DFT results

Task: estimate the DFT-PBEsol result for antiperovskite Ba3SnO (Pm-3m).
Answer: K0 41 GPa

Task: estimate the DFT-PBEsol result for the (10-10) surface of Cs2PtF6 (P-3m1) (10.7 Å film).
Answer: E_vac − E_CBM 2.69 eV

Q: What does DFT-r2SCAN give for a neutral native molybdenum interstitial in Ta2Nb2MoP5 (P-6m2) (30-atom host supercell)?
A: The electronic density of states near the Fermi level (within about 0.4 eV) is 0.393 states/eV per atom.

Task: estimate the DFT-HSE06 result for CaPb3O2Po2 (Imma).
Answer: mean atomic volume 27.2 Å3/atom

Q: What does DFT-PBEsol give for a neutral native nitrogen interstitial in NbN (P-62m) (36-atom host supercell)?
A: The electronic density of states near the Fermi level (within about 0.4 eV) is 0.111 states/eV per atom.

Task: estimate the optB88-vdW result for a substitutional antimony impurity at the tellurium site (site 1 of 3) in Ga4Al4Te3Se5 (P3m1) (substituted fraction x = 1/9) (remark: doubtful: it includes the strain energy of another functional's geometry).
Answer: substitution energy 1.21 eV

Task: estimate the r²SCAN-L result for Au substituting for Co in FeCo2Ga (Fm-3m) (1 in 16) (remark: doubtful: it includes the strain energy of another functional's geometry).
Answer: substitution energy 1.21 eV

Task: estimate the rMS-RPBEl result for Sn substituting for Si in YAu2Si2 (I4/mmm) (1 in 10) (remark: doubtful: it includes the strain energy of another functional's geometry).
Answer: substitution energy 0.51 eV

Q: What does DFT (LDA) give for a neutral Ag-on-Al antisite (next to 3 Ir) in IrAg2CuAl4 (P3m1) (32-atom cell)?
A: The electronic density of states near the Fermi level (within about 0.4 eV) is 0.266 states/eV per atom.

Q: What does DFT-HSE06 give for a neutral vacancy on the arsenic sublattice (site 1 of 2) in In5N2PAs2 (Cm) (30-atom cell, μi = μi(pure element)) (remark: doubtful: it includes the strain energy of another functional's geometry)?
A: The formation energy is 1.03 eV.

Task: estimate the DFT-r2SCAN result for Mo3Ru2Ni (P-6m2).
Answer: a-axis length 2.734 Å and unit cell dimension c 13.07 Å

Task: estimate the DFT-HSE06 result for the ZrPd5In4 (110) surface (P4/mmm) (7.1 Å thick layer).
Answer: calculated energy band gap 0.00 eV